Crystal	Space group	Method	Average volume per atom [Å^3/atom]
triclinic Al4Mo6O15	P1	r²SCAN+U	11.3